Q: What does rev-vdW-DF2//r2SCAN+rVV10 give for the reaction Zr(NMe2)4 → C8H23N4Zr* + H* (by C-H scission, with the H going to the surface's N; Zr(NMe2)4 = tetrakis(dimethylamido)zirconium) on bare TiN(100) (1.16 nm² cell) (remark: not checked against measurements)?
A: The ΔE_rxn (separated reactants → adsorbed products) is -1.50 eV.

Q: What does ωB97M-V//ωB97X-D3(BJ) give for the dissociation of gaseous GaF(OH)2⁻ into GaF(OH) and OH⁻ (remark: not checked against measurements)?
A: The 0 K dissociation energy is 3.48 eV.